bare TiN(100) surface, reaction Ru(EtCp)2 → C14H17Ru* + H* (by C-H scission, on the surface's metal atoms; Ru(EtCp)2 = bis(ethylcyclopentadienyl)ruthenium) at a full inhibitor layer of 3-hexyne (bound by hexyne → C6H9* + ½ H2; 2.8 per nm²), less one molecule per cell,, 10 Pa gas pressure, 1.78 nm² cell by transition-state theory on optB88-vdW//r2SCAN+rVV10 (remark: not checked against measurements; assumes that the H is carried off; its electronic state is in doubt; with estimated vibrations) => log₁₀ of the net reaction rate per surface site (s⁻¹) at 150 °C, side reactions ignored -7.6, log₁₀ of the net reaction rate per surface site (s⁻¹) at 250 °C, side reactions ignored -6.2, log₁₀ of the net reaction rate per surface site (s⁻¹) at 350 °C, side reactions ignored -5.4